DFT results

When monoclinic Cu3Rh2Ni4 [C2/m] is calculated with DFT-r2SCAN, the Ni 3d partial density of states at the Fermi level per eV per Ni atom is 1.11, the Rh 4d partial density of states at the Fermi level per eV per Rh atom is 1.17 and the Cu 3d partial density of states at the Fermi level per eV per Cu atom is 0.27.
When trigonal GaScMgCl6 [P-31c] is calculated with r2SCAN+rVV10 shifted to the HSE06 gap, the photon energy at which the direct absorption coefficient reaches 1 μm⁻¹ is 4.06 eV, the theoretical excess of the optical onset over the energy gap is 0.28 eV, the photon energy at which the direct absorption coefficient reaches 10 μm⁻¹ is 4.17 eV, the direct optical absorption coefficient α at λ = 589 nm is 0.00 per μm and the ideal PCE at 0.5 μm absorber thickness (direct transitions only) is 0.0 %.
When MoMnIr6 [P4/mmm] is calculated with DFT-r2SCAN, the average Bader volume of Mo is 11.3 Å^3, the average Bader volume of Mn is 9.2 Å^3 and the average Bader volume of Ir is 15.6 Å^3.
When stillwellite-(Ce) (CeSiBO5) is calculated with r2SCAN+U, the average Bader volume of Ce is 17.3 Å^3, the average Bader volume of Si is 2.8 Å^3, the average Bader volume of B is 1.1 Å^3 and the average Bader volume of O is 13.9 Å^3.